When gaseous NiF2 is calculated with r2SCAN-D4//PBE0-D3(BJ), the E$_{BS}$ − E$_{T}$ (broken-symmetry singlet vs triplet) is 60.9 kJ/mol.
When gaseous Ni(OAc)2 is calculated with PBE0-D3(BJ) (remark: a ground state's spin is unsure), the E$_{BS}$ − E$_{T}$ (broken-symmetry singlet vs triplet) is 3.2 kJ/mol.
When gaseous MoBr4 is calculated with ωB97M(2)//PBE0-D3(BJ), the E$_{BS}$ − E$_{T}$ (broken-symmetry singlet vs triplet) is 29.9 kJ/mol.
We ran PBE0-D3(BJ) on gaseous [V(OH)4]2 (remark: a ground state's spin is unsure) and found that its E$_{BS}$ − E$_{T}$ (broken-symmetry singlet vs triplet) is 0.1 kJ/mol.
When gaseous TiEt2 is calculated with ωB97M-V//PBE0-D3(BJ), the E$_{BS}$ − E$_{T}$ (broken-symmetry singlet vs triplet) is 29.6 kJ/mol.
When gaseous [V(SH)4]2 is calculated with r2SCAN-D4//PBE0-D3(BJ) (remark: a ground state's spin is unsure), the E$_{BS}$ − E$_{T}$ (broken-symmetry singlet vs triplet) is 1.6 kJ/mol.
We ran PBE0-D3(BJ) on gaseous Ru(OAc)2 and found that its E$_{BS}$ − E$_{T}$ (broken-symmetry singlet vs triplet) is 35.3 kJ/mol.
We ran ωB97M(2)//PBE0-D3(BJ) on gaseous RhBr (remark: spin-orbit coupling is treated only roughly) and found that its E$_{BS}$ − E$_{T}$ (broken-symmetry singlet vs triplet) is 29.0 kJ/mol.
When gaseous IrHCl2 is calculated with PBE0-D3(BJ), the E$_{BS}$ − E$_{T}$ (broken-symmetry singlet vs triplet) is 22.1 kJ/mol.
When gaseous VF3 is calculated with ωB97M(2)//PBE0-D3(BJ), the E$_{BS}$ − E$_{T}$ (broken-symmetry singlet vs triplet) is 33.8 kJ/mol.
When gaseous NbCl3 is calculated with r2SCAN-D4//PBE0-D3(BJ), the E$_{BS}$ − E$_{T}$ (broken-symmetry singlet vs triplet) is 16.5 kJ/mol.
When gaseous MoF4 is calculated with PBE0-D3(BJ), the E$_{BS}$ − E$_{T}$ (broken-symmetry singlet vs triplet) is 40.0 kJ/mol.
We ran ωB97M-V//PBE0-D3(BJ) on gaseous PdF2 (remark: spin-orbit coupling is treated only roughly; a ground state's spin is unsure) and found that its E$_{BS}$ − E$_{T}$ (broken-symmetry singlet vs triplet) is 4.0 kJ/mol.
We ran ωB97M-V//PBE0-D3(BJ) on gaseous MoHF3 and found that its E$_{BS}$ − E$_{T}$ (broken-symmetry singlet vs triplet) is 38.1 kJ/mol.
We ran ωB97M-V//PBE0-D3(BJ) on gaseous NiHF and found that its E$_{BS}$ − E$_{T}$ (broken-symmetry singlet vs triplet) is 56.7 kJ/mol.
When gaseous CrF4 is calculated with r2SCAN-D4//PBE0-D3(BJ), the E$_{BS}$ − E$_{T}$ (broken-symmetry singlet vs triplet) is 68.5 kJ/mol.
We ran ωB97M(2)//PBE0-D3(BJ) on gaseous CoBr and found that its E$_{BS}$ − E$_{T}$ (broken-symmetry singlet vs triplet) is 70.6 kJ/mol.
When gaseous WHBr3 is calculated with ωB97M(2)//PBE0-D3(BJ), the E$_{BS}$ − E$_{T}$ (broken-symmetry singlet vs triplet) is 31.7 kJ/mol.
We ran PBE0-D3(BJ) on gaseous NiCl2(OH2) and found that its E$_{BS}$ − E$_{T}$ (broken-symmetry singlet vs triplet) is 55.0 kJ/mol.
When gaseous MoHI3 is calculated with ωB97M-V//PBE0-D3(BJ), the E$_{BS}$ − E$_{T}$ (broken-symmetry singlet vs triplet) is 35.3 kJ/mol.
When gaseous IrHF4 is calculated with r2SCAN-D4//PBE0-D3(BJ) (remark: spin-orbit coupling is treated only roughly; a ground state's spin is unsure), the E$_{BS}$ − E$_{T}$ (broken-symmetry singlet vs triplet) is 4.0 kJ/mol.
When gaseous Ru(mmp)2 (mmp: 1-methoxy-2-methyl-2-propoxo) is calculated with r2SCAN-D4//PBE0-D3(BJ), the E$_{BS}$ − E$_{T}$ (broken-symmetry singlet vs triplet) is 10.8 kJ/mol.
We ran PBE0-D3(BJ) on gaseous MoHCl3(thf)2 (thf: tetrahydrofuran) and found that its E$_{BS}$ − E$_{T}$ (broken-symmetry singlet vs triplet) is 44.5 kJ/mol.
We ran PBE0-D3(BJ) on gaseous NiHBr and found that its E$_{BS}$ − E$_{T}$ (broken-symmetry singlet vs triplet) is 49.2 kJ/mol.
When gaseous NiCl2(NH3) is calculated with PBE0-D3(BJ), the E$_{BS}$ − E$_{T}$ (broken-symmetry singlet vs triplet) is 42.1 kJ/mol.
When gaseous IrI is calculated with PBE0-D3(BJ) (remark: spin-orbit coupling is treated only roughly), the E$_{BS}$ − E$_{T}$ (broken-symmetry singlet vs triplet) is 31.6 kJ/mol.
When gaseous PtF4 is calculated with ωB97M(2)//PBE0-D3(BJ) (remark: spin-orbit coupling is treated only roughly), the E$_{BS}$ − E$_{T}$ (broken-symmetry singlet vs triplet) is 22.5 kJ/mol.
We ran r2SCAN-D4//PBE0-D3(BJ) on gaseous PtF2 (remark: spin-orbit coupling is treated only roughly) and found that its E$_{BS}$ − E$_{T}$ (broken-symmetry singlet vs triplet) is 32.3 kJ/mol.
We ran ωB97M-V//PBE0-D3(BJ) on gaseous NiCl2(SMe2) and found that its E$_{BS}$ − E$_{T}$ (broken-symmetry singlet vs triplet) is 44.6 kJ/mol.
When gaseous NiCl2(PH3) is calculated with r2SCAN-D4//PBE0-D3(BJ) (remark: a ground state's spin is unsure), the E$_{BS}$ − E$_{T}$ (broken-symmetry singlet vs triplet) is 16.9 kJ/mol.
When gaseous RhHF2 is calculated with PBE0-D3(BJ), the E$_{BS}$ − E$_{T}$ (broken-symmetry singlet vs triplet) is 30.8 kJ/mol.
When gaseous NiCl2(NCMe) (NCMe: acetonitrile) is calculated with ωB97M-V//PBE0-D3(BJ), the E$_{BS}$ − E$_{T}$ (broken-symmetry singlet vs triplet) is 53.8 kJ/mol.